We ran DFT-HSE06 on HgAt (F-43m) and found that its calculated band gap is 0.00 eV. When SnTaBa2O6 (P4/mmm) (at 12 GPa) is calculated with HSE03, the calculated band gap is 0.00 eV.